DFT results

With BLYP, we obtain for neutral antisite Nb on the Be sublattice (Nb_Be) (12-fold site) in Be12Nb intermetallic in I4/mmm (52-site supercell, μ_Nb at the Nb-rich limit) (remark: doubtful: it includes the strain energy of another functional's geometry) a defect formation enthalpy ΔH_f of 4.0 eV. Calculations on Ag14InSn intermetallic in P4/mmm with r²SCAN yield an electronic DOS in a window of about ±0.4 eV centered on the Fermi energy of 0.277 states/eV per atom. Calculations on neutral antisite Cl on the Br sublattice (Cl_Br) (site 2 of 3) in Br3ClOs in Cc (supercell size: 30 atoms) with rVV10 yield a net spin magnetization integrated over the cell of 12 Bohr magnetons and a maximum local spin moment of 1.176 Bohr magnetons. Calculations on the (010) surface plane of AuSn3Sb (gold tin antimonide) in P21/c (6.7 Å thick film) with HSE06 yield a work function φ of 4.3 eV. Calculations on the (001) surface plane of TiAs (titanium arsenide) in P213 (5.0 Å thick film) with PBEsol yield an electronic DOS in a window of about ±0.4 eV centered on the Fermi energy of 0.627 states/eV per atom. With optB86b-vdW, we obtain for the neutral Ir vacancy (V_Ir) (next to 8 Ir and 4 Rh) in Ir3Rh intermetallic in P4/mmm (32-site supercell, μ_Ir at the Ir-rich limit) (remark: doubtful: it includes the strain energy of another functional's geometry) a defect formation enthalpy ΔH_f of 1.7 eV. Calculations on a P dopant on an O site (P_O) (site 2 of 3) in huntite (C4CaMg3O12) (substituted fraction x = 1/24) with r²SCAN yield a net spin magnetization integrated over the cell of 1 Bohr magnetons and a maximum local spin moment of 0.235 Bohr magnetons. Calculations on CsRbCu2F6 (cesium rubidium copper fluoride) in I422 with WC (remark: doubtful: it includes the strain energy of another functional's geometry) yield an excess enthalpy over a mechanical mixture of I4/mcm CsCuF3 and I4/mcm RbCuF3 of 7.226 meV per atom. With PBEsol, we obtain for Y4InS3 in I4/mmm an atomic volume of 23 A^3/atom. Calculations on the (010) surface of W5Ag in Cmmm (13.9 Å film) with r²SCAN yield a mean nearest-neighbour distance of 2.683 Å, a distance between the top and bottom atomic planes of the slab of 12.12 Å and a shortest interatomic distance d_min of 2.646 Å. Calculations on a neutral He interstitial defect (He_i) in K2Pd3Se4 (potassium palladium selenide) in Fddd (36-atom supercell, elemental reference states) with r²SCAN yield a defect formation enthalpy ΔH_f of 0.4 eV. With HSEsol, we obtain for Y2BiSbO8 in Cmmm (remark: doubtful) a calculated largest spacing between adjacent energy levels near the Fermi level of 1.783 eV. Calculations on AgFO(010) surface in C2/m (4.8 Å thick film) with PBEsol yield an ionization energy of 5.8 eV. With r²SCAN, we obtain for TiV2 intermetallic in P63/mmc an atomic volume of 15 A^3/atom. Calculations on the (110) surface of Zr2NbPd in P4/mmm (4.7 Å film) with r²SCAN yield a γ_surf of 1.7 J/m². Calculations on the (010) surface plane of Sr2PdO4 (strontium palladium oxide) in Pbam (9.8 Å thick film) with r²SCAN+D3(BJ)-ATM yield a calculated minimum vertical band gap of 1.030 eV.